Relaxed structures from a DFT study of In on P's site at the In core of the 90° Shockley partial in InP (F-43m)

They can include metastable forms and reference structures, such as a clean host or a free molecule. Learned potentials proposed many of the starting structures, and made any amorphous part.

The defect in the dipole's cell (In289P287), relaxed in r2SCAN:
576
Lattice="20.4103 -20.5032 0.021 22.9027 20.5032 -0.0398 0 0 16.707" pbc="T T T"
In 23.598 -16.637 0.021
In 18.697 -13.233 0.01
P 11.432 -10.696 0.041
In 21.087 -9.818 0.004
P 21.14 -7.259 0.003
P 28.302 -7.268 0
In 23.549 -6.398 0
In 30.7 -6.435 0.022
P 30.779 -3.869 0.008
P 37.679 -3.935 0.002
P 16.533 -3.846 0.016
P 23.704 -3.838 -0.003
In 3.889 -2.973 0.038
In 18.966 -2.983 0.008
P 19.391 -0.449 -0.002
In 1.081 0.434 0.014
P 36.874 2.932 -0.003
P 22.084 2.992 -0.008
In 17.381 3.899 -0.007
In 24.498 3.867 -0.012
P 17.441 6.443 0.004
P 24.604 6.421 -0.005
P 31.887 6.353 0.043
In 34.314 7.233 0.004
In 19.832 7.279 -0.004
In 27.024 7.266 -0.001
P 12.645 9.792 -0.014
P 19.836 9.83 0.004
P 27.055 9.827 -0.008
In 15.039 10.624 0.033
In 22.231 10.688 -0.008
In 29.477 10.682 0
P 22.173 13.246 -0.014
P 29.442 13.248 -0.021
In 17.385 14.021 -0.002
In 24.578 14.096 -0.021
P 24.398 16.652 -0.023
In 19.621 17.492 -0.024
P 3.504 -0.431 0.077
In 8.203 0.439 0.059
In 31.869 3.777 0.116
P 15 13.172 0.089
In 14.565 0.591 0.185
In 33.179 -3.09 0.288
P 33.927 -0.62 0.903
In 12.068 0.59 1.449
P 35.998 -0.634 1.744
P 12.743 -3.714 1.914
In 12.674 -6.293 2.022
P 30.057 -0.501 2.007
In 25.402 0.448 1.991
In 40.834 0.45 2.045
P 11.428 3.033 2.008
In 6.754 3.902 2.04
In 13.79 3.939 2.046
In 9.064 7.279 2.03
P 17.618 -17.506 2.091
In 20.028 -16.644 2.099
P 19.91 -14.092 2.094
P 27.079 -14.056 2.069
In 15.03 -13.263 2.1
In 22.314 -13.233 2.096
P 15.04 -10.685 2.097
P 22.285 -10.679 2.088
P 29.445 -10.683 2.076
In 31.855 -9.903 2.088
In 10.216 -9.751 2.107
In 17.466 -9.822 2.097
In 24.685 -9.821 2.087
P 31.84 -7.365 2.092
P 17.524 -7.257 2.102
P 24.723 -7.267 2.084
P 10.223 -7.157 2.083
In 19.949 -6.402 2.094
In 27.122 -6.424 2.084
P 27.233 -3.866 2.074
P 5.218 -3.814 2.096
P 20.122 -3.844 2.107
In 36.502 -3.147 2.103
In 22.541 -2.966 2.084
In 29.626 -3.041 2.094
In 7.649 -2.916 2.098
In 15.282 -2.928 2.051
P 15.915 -0.441 2.115
P 22.966 -0.426 2.06
In 4.777 0.436 2.131
In 18.288 0.426 2.106
P 4.389 2.983 2.07
P 18.512 2.983 2.081
P 25.718 2.994 2.063
In 35.544 3.716 2.085
In 28.17 3.828 2.073
In 20.904 3.854 2.082
P 35.513 6.309 2.078
P 21.008 6.411 2.085
P 28.248 6.395 2.081
P 13.839 6.473 2.08
In 30.681 7.245 2.131
In 16.244 7.259 2.093
In 23.407 7.28 2.084
P 16.241 9.805 2.116
P 23.437 9.84 2.082
P 30.708 9.827 2.094
In 18.631 10.657 2.094
In 25.848 10.697 2.08
P 18.578 13.209 2.096
P 25.81 13.26 2.071
In 20.963 14.08 2.078
In 28.228 14.125 2.069
P 20.815 16.636 2.066
In 23.196 17.51 2.068
P 22.824 20.057 2.058
In 34.219 -6.545 2.223
P 7.234 -0.379 2.255
P 33.036 2.881 2.253
P 34.156 -4.007 2.409
In 32.355 0.415 2.655
P 12.323 -0.416 3.851
In 28.839 0.431 4.038
In 37.075 0.42 3.992
P 13.857 -7.175 4.15
In 11.655 -2.884 4.087
P 26.459 -0.439 4.129
P 39.551 -0.442 4.058
P 14.927 2.972 4.118
P 36.85 2.96 4.149
P 7.874 3.091 4.144
In 39.284 3.84 4.131
In 10.267 3.928 4.108
P 10.253 6.472 4.118
P 24.44 16.651 4.145
In 19.614 17.522 4.136
P 21.226 -17.517 4.183
In 23.626 -16.659 4.185
P 16.277 -14.105 4.18
P 23.503 -14.105 4.18
In 18.696 -13.246 4.179
In 25.897 -13.248 4.174
P 11.418 -10.666 4.192
P 18.681 -10.688 4.176
P 25.851 -10.698 4.174
In 28.248 -9.874 4.168
In 13.834 -9.76 4.171
In 21.092 -9.828 4.176
P 21.147 -7.272 4.173
P 28.247 -7.333 4.174
In 30.658 -6.597 4.187
In 16.311 -6.361 4.18
In 23.55 -6.404 4.17
In 9.032 -6.238 4.19
P 30.639 -4.073 4.166
P 37.685 -3.911 4.206
P 16.431 -3.798 4.187
P 23.706 -3.849 4.165
P 9.061 -3.627 4.2
In 3.947 -2.987 4.187
In 18.902 -2.962 4.176
In 26.105 -2.985 4.161
P 3.537 -0.445 4.179
P 19.375 -0.432 4.231
In 1.129 0.435 4.154
In 14.723 0.4 4.19
In 21.804 0.438 4.174
P 29.364 2.95 4.183
P 22.095 2.989 4.164
In 17.316 3.83 4.162
In 24.511 3.858 4.154
P 17.409 6.389 4.18
P 24.62 6.421 4.164
P 31.883 6.355 4.243
In 19.804 7.248 4.172
In 34.31 7.247 4.162
In 12.65 7.283 4.167
In 27.039 7.283 4.166
P 12.636 9.822 4.174
P 19.827 9.805 4.177
P 27.081 9.852 4.165
In 15.044 10.608 4.211
In 22.223 10.676 4.171
In 29.504 10.736 4.174
P 22.173 13.234 4.164
P 29.506 13.319 4.158
In 17.386 14.037 4.189
In 24.575 14.093 4.158
In 31.855 3.776 4.333
P 15.019 13.147 4.264
In 8.362 0.571 4.393
In 32.923 -3.129 4.489
P 32.256 -0.64 5.128
In 10.854 0.581 5.661
P 30.179 -0.634 5.949
P 36.116 -0.508 6.137
In 40.806 0.434 6.145
P 17.537 -7.255 6.248
P 20.13 -3.848 6.239
In 29.586 -3.127 6.239
In 22.547 -2.974 6.249
In 25.373 0.463 6.244
P 11.433 3.034 6.176
In 20.897 3.841 6.247
In 13.825 3.855 6.221
In 28.136 3.858 6.244
P 13.833 6.412 6.237
P 35.563 6.392 6.24
In 9.065 7.274 6.217
P 25.8 13.242 6.246
In 20.964 14.089 6.248
In 28.217 14.099 6.247
P 20.812 16.648 6.221
In 23.195 17.522 6.214
P 22.834 20.072 6.19
P 17.595 -17.517 6.262
In 20.012 -16.658 6.266
P 19.899 -14.102 6.27
P 27.079 -14.066 6.274
In 15.072 -13.22 6.265
In 22.306 -13.245 6.266
P 15.057 -10.655 6.25
P 22.276 -10.689 6.267
P 29.446 -10.683 6.259
In 31.849 -9.882 6.287
In 10.22 -9.757 6.285
In 17.482 -9.812 6.259
In 24.675 -9.829 6.26
P 24.709 -7.277 6.263
P 31.84 -7.342 6.299
P 10.225 -7.161 6.288
In 27.11 -6.452 6.264
In 19.959 -6.401 6.256
In 12.674 -6.294 6.269
P 27.196 -3.899 6.262
P 5.198 -3.847 6.28
P 12.732 -3.708 6.283
In 36.493 -3.054 6.277
In 7.615 -2.925 6.307
In 15.252 -2.913 6.303
P 6.986 -0.439 6.333
P 22.971 -0.437 6.257
In 4.616 0.428 6.306
In 18.135 0.432 6.304
P 4.38 2.985 6.262
P 18.492 2.979 6.253
P 25.699 3.006 6.252
In 35.638 3.836 6.273
In 6.756 3.888 6.256
P 21.003 6.402 6.257
P 28.238 6.417 6.262
In 16.228 7.242 6.269
In 23.406 7.267 6.251
In 30.669 7.27 6.307
P 16.237 9.791 6.296
P 23.434 9.827 6.256
P 30.704 9.844 6.271
In 18.629 10.643 6.264
In 25.846 10.68 6.254
P 18.586 13.195 6.266
In 34.23 -6.536 6.367
P 15.675 -0.376 6.41
P 33.219 2.936 6.43
P 34.18 -3.993 6.487
In 33.84 0.461 6.824
P 10.583 -0.429 8.052
In 29.135 0.432 8.19
In 37.353 0.401 8.168
In 25.892 -13.202 8.347
P 11.436 -10.704 8.348
P 25.871 -10.653 8.35
In 13.848 -9.799 8.346
In 28.275 -9.823 8.345
P 13.906 -7.229 8.325
In 16.346 -6.395 8.343
P 16.539 -3.845 8.315
P 23.704 -3.837 8.345
In 3.888 -2.977 8.332
In 18.97 -2.982 8.334
In 26.108 -2.961 8.341
In 11.303 -2.889 8.32
P 39.737 -0.456 8.278
P 19.391 -0.447 8.335
P 26.652 -0.434 8.258
In 21.789 0.445 8.324
P 36.875 2.931 8.344
P 7.935 2.996 8.326
P 22.085 2.993 8.339
P 29.395 2.972 8.309
P 15.013 3.113 8.332
In 10.3 3.902 8.275
In 17.388 3.903 8.347
In 24.498 3.867 8.338
In 39.285 3.855 8.322
P 10.253 6.447 8.3
P 24.604 6.421 8.346
In 12.656 7.249 8.324
In 34.315 7.227 8.332
In 19.834 7.281 8.348
P 12.645 9.791 8.338
In 22.232 10.689 8.343
P 22.173 13.246 8.338
P 29.442 13.244 8.345
In 17.385 14.021 8.349
In 24.578 14.094 8.334
P 24.399 16.65 8.307
In 19.621 17.492 8.318
P 21.207 -17.517 8.357
In 23.6 -16.643 8.355
P 16.277 -14.09 8.359
P 23.504 -14.088 8.355
In 18.696 -13.233 8.359
P 18.674 -10.674 8.355
In 21.087 -9.817 8.353
P 21.14 -7.258 8.352
P 28.302 -7.269 8.354
In 8.962 -6.387 8.417
In 23.549 -6.398 8.351
In 30.7 -6.436 8.376
P 30.779 -3.869 8.363
P 37.679 -3.935 8.351
P 3.506 -0.435 8.42
In 1.083 0.433 8.352
In 8.196 0.428 8.383
P 17.444 6.446 8.356
P 31.887 6.351 8.389
In 27.024 7.265 8.354
P 19.837 9.831 8.356
P 27.055 9.826 8.35
In 15.039 10.623 8.384
In 29.478 10.677 8.368
P 15 13.171 8.441
P 8.85 -3.808 8.5
In 14.575 0.597 8.542
In 31.868 3.776 8.465
In 33.179 -3.091 8.643
P 33.929 -0.621 9.255
In 12.092 0.615 9.816
P 36.001 -0.632 10.096
P 12.877 -3.711 10.258
In 25.399 0.444 10.342
P 17.613 -17.505 10.442
In 20.021 -16.641 10.446
P 19.906 -14.089 10.445
P 27.079 -14.058 10.421
In 15.028 -13.265 10.449
In 22.31 -13.228 10.44
P 15.038 -10.687 10.444
P 22.282 -10.674 10.439
P 29.446 -10.681 10.43
In 31.856 -9.903 10.441
In 10.239 -9.825 10.443
In 17.463 -9.82 10.446
In 24.683 -9.82 10.441
P 31.841 -7.364 10.446
P 10.275 -7.27 10.435
P 17.524 -7.255 10.449
P 24.721 -7.265 10.438
In 19.949 -6.4 10.442
In 27.12 -6.423 10.437
In 12.687 -6.292 10.386
P 27.23 -3.865 10.428
P 20.118 -3.841 10.444
In 22.538 -2.966 10.43
In 29.624 -3.042 10.447
In 15.368 -2.921 10.384
In 7.35 -2.796 10.429
P 30.055 -0.502 10.359
P 22.962 -0.427 10.408
In 40.83 0.451 10.393
P 4.37 3.017 10.428
P 18.524 2.991 10.433
P 25.715 2.989 10.414
P 11.435 3.051 10.363
In 35.544 3.715 10.432
In 28.167 3.818 10.424
In 6.752 3.899 10.392
In 13.8 3.949 10.398
In 20.914 3.857 10.433
P 35.51 6.307 10.417
P 21.008 6.412 10.437
P 28.244 6.382 10.434
P 13.843 6.482 10.433
In 9.063 7.281 10.382
In 16.248 7.265 10.445
In 23.407 7.276 10.437
P 23.428 9.834 10.435
P 30.711 9.8 10.45
In 18.632 10.66 10.446
In 25.839 10.685 10.438
P 18.577 13.212 10.448
P 25.796 13.247 10.428
In 20.962 14.081 10.43
P 20.808 16.637 10.41
In 23.185 17.514 10.399
P 22.821 20.061 10.399
P 5.063 -3.86 10.458
In 36.506 -3.145 10.455
P 15.95 -0.425 10.46
In 18.316 0.434 10.453
In 4.715 0.48 10.49
In 30.678 7.226 10.483
P 16.242 9.81 10.468
In 28.226 14.075 10.452
In 34.221 -6.544 10.576
P 7.174 -0.281 10.603
P 33.035 2.879 10.603
P 34.16 -4.006 10.763
In 32.354 0.413 11.006
P 12.441 -0.323 12.213
In 37.076 0.424 12.346
In 11.869 -2.783 12.428
P 39.553 -0.438 12.412
In 28.835 0.426 12.391
P 21.208 -17.511 12.536
In 23.597 -16.627 12.537
P 16.272 -14.103 12.533
P 23.495 -14.081 12.532
In 18.692 -13.242 12.533
In 25.898 -13.247 12.527
P 11.431 -10.707 12.546
P 18.675 -10.684 12.53
P 25.851 -10.696 12.527
In 28.248 -9.872 12.522
In 13.834 -9.768 12.524
In 21.088 -9.825 12.529
P 21.142 -7.268 12.527
P 28.247 -7.331 12.527
P 13.875 -7.184 12.503
In 30.659 -6.596 12.54
In 16.322 -6.359 12.534
In 23.546 -6.402 12.524
In 9.054 -6.335 12.522
P 30.64 -4.073 12.519
P 16.47 -3.797 12.541
P 23.696 -3.846 12.519
In 18.927 -2.962 12.53
In 26.098 -2.987 12.514
P 3.503 -0.428 12.539
P 26.453 -0.441 12.483
In 1.101 0.443 12.509
In 21.811 0.436 12.529
In 14.808 0.461 12.547
P 29.361 2.943 12.537
P 14.962 3.02 12.473
P 22.094 2.986 12.518
P 36.845 2.965 12.503
P 7.879 3.106 12.497
In 24.508 3.848 12.508
In 39.281 3.842 12.485
In 10.271 3.942 12.462
In 17.346 3.856 12.516
P 17.42 6.409 12.533
P 24.609 6.406 12.518
P 10.256 6.483 12.472
In 34.317 7.22 12.517
In 12.654 7.288 12.522
In 19.814 7.257 12.526
In 27.026 7.256 12.52
P 12.638 9.827 12.527
P 19.826 9.81 12.531
P 27.057 9.816 12.519
In 22.22 10.675 12.525
In 29.478 10.684 12.529
P 22.162 13.231 12.518
P 29.501 13.241 12.514
In 17.387 14.039 12.542
In 24.564 14.084 12.514
P 24.367 16.64 12.499
In 19.619 17.525 12.489
P 37.689 -3.908 12.559
In 9.256 -3.585 12.596
In 3.842 -2.976 12.555
P 19.387 -0.431 12.586
P 31.883 6.342 12.597
In 15.047 10.611 12.565
P 15.021 13.15 12.618
In 31.852 3.767 12.687
In 32.925 -3.129 12.842
In 8.37 0.584 12.755
P 32.256 -0.64 13.481
In 10.881 0.575 13.988
P 30.178 -0.635 14.303
P 36.118 -0.505 14.493
In 40.801 0.436 14.505
P 11.434 3.038 14.525
P 17.589 -17.516 14.618
In 20.005 -16.654 14.625
P 19.896 -14.098 14.625
P 27.079 -14.064 14.627
In 15.07 -13.22 14.623
In 22.302 -13.239 14.626
P 15.054 -10.656 14.61
P 22.273 -10.683 14.622
P 29.447 -10.681 14.613
In 31.851 -9.88 14.641
In 17.479 -9.811 14.617
In 24.674 -9.828 14.613
P 10.263 -7.255 14.634
P 17.536 -7.252 14.61
P 24.707 -7.275 14.616
In 27.108 -6.451 14.618
In 19.958 -6.4 14.615
In 12.681 -6.297 14.612
P 5.058 -3.869 14.637
P 27.193 -3.898 14.615
P 20.124 -3.846 14.611
P 12.853 -3.709 14.64
In 29.584 -3.128 14.592
In 36.497 -3.052 14.632
In 22.543 -2.975 14.612
In 7.349 -2.783 14.606
P 22.969 -0.438 14.617
In 25.371 0.459 14.601
P 4.356 3.035 14.612
P 18.501 2.984 14.61
P 25.696 3.001 14.608
In 20.904 3.842 14.605
In 28.134 3.85 14.6
In 35.637 3.838 14.635
In 6.753 3.888 14.61
In 13.825 3.86 14.574
P 13.835 6.417 14.592
P 21.003 6.402 14.613
P 28.234 6.406 14.617
P 35.559 6.394 14.611
In 16.23 7.245 14.624
In 9.065 7.276 14.573
In 23.405 7.264 14.606
P 23.427 9.823 14.611
P 30.706 9.821 14.624
In 18.63 10.644 14.62
In 25.838 10.674 14.604
P 18.584 13.195 14.621
P 25.793 13.235 14.598
In 20.962 14.089 14.604
In 28.219 14.075 14.577
P 20.803 16.648 14.584
In 23.182 17.526 14.592
P 22.828 20.077 14.555
In 10.238 -9.815 14.651
P 31.841 -7.34 14.653
In 34.232 -6.534 14.722
In 15.326 -2.909 14.676
P 6.923 -0.303 14.705
In 18.158 0.437 14.666
In 4.551 0.492 14.663
In 30.666 7.254 14.663
P 16.237 9.794 14.651
P 34.184 -3.991 14.84
P 15.708 -0.366 14.771
P 33.218 2.935 14.787
In 33.841 0.461 15.178
P 10.574 -0.43 16.37
In 29.137 0.433 16.546
In 37.353 0.402 16.527
P 8.833 -3.8 16.591
In 11.287 -2.9 16.559
P 39.737 -0.455 16.639
P 26.654 -0.434 16.615
In 10.304 3.903 16.626
P 21.206 -17.515 16.714
P 16.277 -14.09 16.717
P 23.503 -14.083 16.715
In 25.893 -13.201 16.701
P 18.674 -10.674 16.712
P 25.871 -10.653 16.702
In 13.847 -9.799 16.709
In 28.275 -9.822 16.699
P 13.903 -7.23 16.682
In 8.958 -6.373 16.67
In 16.343 -6.396 16.706
In 26.108 -2.961 16.697
In 21.788 0.444 16.687
P 7.938 3.006 16.683
P 29.396 2.973 16.667
P 15.005 3.108 16.686
In 39.285 3.856 16.682
P 10.256 6.448 16.654
In 12.657 7.251 16.679
